RPBE//rev-vdW-DF2 run on C2H4 on N-precovered Ir(111) (5.8 N/nm²), 1.03 nm² surface supercell (remark: the same calculation in rev-vdW-DF2 missed its lab check on clean surfaces) finished: adsorption energy (negative if bound) = -0.23 eV, change in adsorption energy from the clean surface (positive if weaker) = 0.37 eV
r2SCAN+rVV10 run on GeH4 on Si(100)-(2×1) where every dimer carries one NH2 on one atom and one H on the other, the NH2 always on the same side of the row, molecularly adsorbed at 0.85 per nm² (remark: not checked against measurements) finished: adsorption energy (negative if bound) = -0.19 eV
optB88-vdW//rev-vdW-DF2 run on (CH3)2NNH2 on MeCp-covered Ru(0001) (MeCp coverage 1.9 nm⁻²), 1.59 nm² surface supercell (remark: the same calculation in rev-vdW-DF2 missed its lab check on clean surfaces) finished: adsorption energy (negative if bound) = -1.32 eV
RPBE-D3//r2SCAN+rVV10 run on C2H4 on the chlorinated (-111) surface of monoclinic HfO2, carrying 2.3 terminal and 6.9 bridging Cl per nm², molecularly adsorbed at 0.76 per nm² (remark: not checked against measurements) finished: adsorption energy (negative if bound) = -0.26 eV
optB88-vdW//rev-vdW-DF2 run on MoF6 adsorbed on Mo(321) precovered with 10.8 O per nm², 1.11 nm² cell (remark: the same calculation in rev-vdW-DF2 missed its lab check on clean surfaces; the layer rearranges into a higher form than its reference, and a lower one may exist; it may split as it lands) finished: adsorption energy (negative if bound) = -1.92 eV
rev-vdW-DF2 run on atomic Cl adsorbed on Rh(111) precovered with 9.9 AlCl per nm², 1.01 nm² cell (remark: this method missed its lab check on clean surfaces; the layer rearranges into a higher form than its reference, and a lower one may exist) finished: adsorption energy (negative if bound) = -1.66 eV, change in adsorption energy from the clean surface (positive if weaker) = 1.95 eV